Compound, System, Method, Remark, Isotropic ⁶⁹Ga hyperfine coupling [MHz], Principal ⁶⁹Ga hyperfine value (smallest in size) [MHz], Principal ⁶⁹Ga hyperfine value (middle in size) [MHz], Principal ⁶⁹Ga hyperfine value (largest in size) [MHz]
amorphous Ga-Zn oxide (Ga:Zn = 1:1), "Ga atom (neighbours O at 1.81, 1.83, 1.85 and 1.86 Å; nearest metal Zn at 3.05 Å; 4.11 Å from the defect) at an O vacancy (charge +1; the missing O was bonded to 2 Ga and 1 Zn; nearest metals Ga at 1.9 Å, Zn at 2.2 Å, Ga at 2.9 Å, Ga at 3.0 Å and Ga at 3.6 Å)", HSE06 on r²SCAN geometries, not checked against measurements; a learned potential made the glass; this method's Ga and In couplings were 30 to 70% too small in two measured radicals; the isotropic part lacks core polarization; this form is never the stable one in HSE06, -21.2, -20.3, -21.3, -21.9